First-principles data

Cs4Au2SbP (space group Amm2) was studied in HSE06 hybrid DFT, where its energy of formation equals -0.52 eV/atom.
SrPt₃B (space group P4mm) was studied in DFT (PBEsol), where its energy of formation equals -0.60 eV/atom.
CaMg₅Se₆ (space group C2/m) was studied in DFT (PBEsol), where its energy of formation equals -1.38 eV/atom.
Within r2SCAN meta-GGA, MgCd2Hg2Se5 (space group C2) is found to have an energy of formation of -0.68 eV/atom.
Li₂CdSiS₂Se₂ (space group Fmm2) was studied in MACE-MPA-0 (machine-learned potential), where its energy of formation equals -0.89 eV/atom.
Cu₂CoAl₃ (space group P4/mmm) was studied in DFT (PBEsol), where its energy of formation equals -0.35 eV/atom.
Na₂Sb₂TeSe₃ (space group P1) was studied in PET-OMat-S+D3(BJ) (machine-learned potential), where its energy of formation equals -0.60 eV/atom.
Within DFT (PBEsol), Li2Ni3As (space group R-3m) is found to have an energy of formation of -0.31 eV/atom.
GaAlSe2 (space group P-6m2) was studied in r²SCAN+D3(BJ), where its energy of formation equals -0.75 eV/atom.
CsVCl₆ (space group C2/m) was studied in DFT (PBEsol), where its energy of formation equals -1.32 eV/atom.
TaSn2S6 (space group R-3) was studied in r²SCAN+rVV10+SOC (remark: doubtful: it includes the strain energy of another functional's geometry), where its energy of formation equals -0.77 eV/atom.
Within r2SCAN meta-GGA, Li₂CdGeSe₂Te₂ (space group Fmm2) is found to have an energy of formation of -0.74 eV/atom.